EuMoO4Cl [P-1, No. 2]
functional: r2SCAN meta-GGA
density ρ: 4.52 g/cm^3
formation energy with respect to competing phases: -29 meV/atom
atomisation energy per atom: 5.42 eV/atom

Si3H3OBr7·H2O [P1, No. 1]
functional: r²SCAN+D4
density ρ: 2.76 g/cm^3

Ba2ZnF6 [Cmce]
functional: r2SCAN meta-GGA
density ρ: 5.56 g/cm^3
formation energy with respect to competing phases: -1 meV/atom
atomisation energy per atom: 4.87 eV/atom

FeCrVO7 [Pm, No. 6]
functional: DFT (PBE)
density ρ: 1.50 g/cm^3
atomisation energy per atom: 5.42 eV/atom

FeCo3PtAl3 [R-3m]
functional: r2SCAN meta-GGA
density ρ: 8.59 g/cm^3
formation energy with respect to competing phases: 56 meV/atom
atomisation energy per atom: 4.96 eV/atom
DOS(EF): 0.19 per eV per atom

Rb4RhO5 [I4]
functional: r2SCAN meta-GGA
density ρ: 4.41 g/cm^3
atomisation energy per atom: 3.47 eV/atom

RbLuTe2 [P-3m1]
functional: r²SCAN+rVV10
density ρ: 5.98 g/cm^3
formation energy with respect to competing phases: 20 meV/atom
atomisation energy per atom: 4.15 eV/atom

NbIrAl [P-62c, No. 190]
functional: r2SCAN meta-GGA
density ρ: 10.78 g/cm^3
atomisation energy per atom: 6.41 eV/atom
DOS(EF): 0.681 per eV per atom

KLaBiScO6 [F-43m, No. 216]
functional: r2SCAN meta-GGA
density ρ: 6.31 g/cm^3
formation energy with respect to competing phases: 99 meV/atom
atomisation energy per atom: 5.28 eV/atom

SrFe2O4 [P21/m]
functional: r2SCAN meta-GGA
density ρ: 4.80 g/cm^3
formation energy with respect to competing phases: 90 meV/atom
atomisation energy per atom: 5.27 eV/atom

TlRaLaCuO5 [P21, No. 4]
functional: r2SCAN meta-GGA
density ρ: 8.48 g/cm^3
atomisation energy per atom: 4.87 eV/atom

GdMg7 [Im-3m, No. 229]
functional: DFT (PBE)
density ρ: 2.77 g/cm^3
formation energy with respect to competing phases: 49 meV/atom
atomisation energy per atom: 1.77 eV/atom
DOS(EF): 0.61 per eV per atom

ScCo2B2 [I4/mmm, No. 139]
functional: r2SCAN meta-GGA
density ρ: 6.07 g/cm^3
formation energy with respect to competing phases: -14 meV/atom
atomisation energy per atom: 5.73 eV/atom
DOS(EF): 0.36 per eV per atom

Ac2CdTe4 [Fd-3m, No. 227]
functional: DFT (PBE)
density ρ: 5.95 g/cm^3
formation energy with respect to competing phases: 110 meV/atom
atomisation energy per atom: 3.72 eV/atom

LiVO2 [I41/amd, No. 141]
functional: r²SCAN+U
density ρ: 4.25 g/cm^3
formation energy with respect to competing phases: 20 meV/atom
lab value: LiVO2 (R-3m): density = 4.4 g/cm³

Pd3BrCl5 [P1, No. 1]
functional: r²SCAN+rVV10
density ρ: 4.57 g/cm^3
formation energy with respect to competing phases: 29 meV/atom
atomisation energy per atom: 3.01 eV/atom

CsMgAlF6 [Imma, No. 74]
functional: r2SCAN meta-GGA
density ρ: 3.90 g/cm^3
formation energy with respect to competing phases: -43 meV/atom
atomisation energy per atom: 5.01 eV/atom

GeO2 [I213, No. 199]
functional: r2SCAN meta-GGA
density ρ: 2.89 g/cm^3
formation energy with respect to competing phases: 165 meV/atom
atomisation energy per atom: 4.84 eV/atom
lab value: GeO2 (phase not stated): cohesive energy = 5.01 eV per atom (heats of formation); GeO2 (rutile, P42/mnm): density = 6.277 g/cm³

LiLaGe [P-62m, No. 189]
functional: r2SCAN meta-GGA
density ρ: 5.05 g/cm^3
formation energy with respect to competing phases: -61 meV/atom
atomisation energy per atom: 3.91 eV/atom
DOS(EF): 0.02 per eV per atom

SrCaLa [P-3m1, No. 164]
functional: r2SCAN meta-GGA
density ρ: 3.24 g/cm^3
atomisation energy per atom: 2.59 eV/atom
DOS(EF): 0.56 per eV per atom

Mg2ScCl7 [C2/m, No. 12]
functional: r²SCAN+rVV10
density ρ: 2.42 g/cm^3
formation energy with respect to competing phases: 17 meV/atom
atomisation energy per atom: 4.03 eV/atom

V20B6C3 [Amm2, No. 38]
functional: r2SCAN meta-GGA
density ρ: 5.97 g/cm^3
formation energy with respect to competing phases: 86 meV/atom
atomisation energy per atom: 5.79 eV/atom
DOS(EF): 0.67 per eV per atom

K2S2O7 [C2, No. 5]
functional: DFT (PBE)
density ρ: 1.96 g/cm^3
formation energy with respect to competing phases: 24 meV/atom
atomisation energy per atom: 4.34 eV/atom
lab value: K2S2O7 (monoclinic, C2/c): density = 2.512 g/cm³

Ba2SrTi3O9 [Cmm2, No. 35]
functional: r2SCAN meta-GGA
density ρ: 5.70 g/cm^3
formation energy with respect to competing phases: 6 meV/atom
atomisation energy per atom: 6.45 eV/atom

Cr2F7 [Imma, No. 74]
functional: r²SCAN+U
density ρ: 3.27 g/cm^3
formation energy with respect to competing phases: 25 meV/atom

LiMn(O2)(PO4) [P42/m, No. 84]
functional: r²SCAN+U
density ρ: 3.34 g/cm^3
formation energy with respect to competing phases: 109 meV/atom

Gd2Tl [P63/mmc, No. 194]
functional: r2SCAN meta-GGA
density ρ: 9.89 g/cm^3
formation energy with respect to competing phases: -25 meV/atom
atomisation energy per atom: 3.77 eV/atom
DOS(EF): 0.80 per eV per atom

VMnRuGe [F-43m]
functional: r2SCAN meta-GGA
density ρ: 9.27 g/cm^3
atomisation energy per atom: 4.81 eV/atom
DOS(EF): 0.14 per eV per atom

sphalerite ZnTe
functional: DFT (PBE)
density ρ: 5.43 g/cm^3
atomisation energy per atom: 2.23 eV/atom
lab value: density = 5.636 g/cm³ (zincblende), cohesive energy = 2.28 eV per atom (printed per chemical bond, four bonds per atom pair)

LiSiAsTe [Pca21, No. 29]
functional: r²SCAN+rVV10
density ρ: 3.99 g/cm^3
formation energy with respect to competing phases: 47 meV/atom
atomisation energy per atom: 3.47 eV/atom

Hf9Re4B [P63/mmc]
functional: r2SCAN meta-GGA
density ρ: 14.98 g/cm^3
formation energy with respect to competing phases: -24 meV/atom
atomisation energy per atom: 7.06 eV/atom
DOS(EF): 0.55 per eV per atom

Li4CrF6 [Cmmm]
functional: r²SCAN+U
density ρ: 2.95 g/cm^3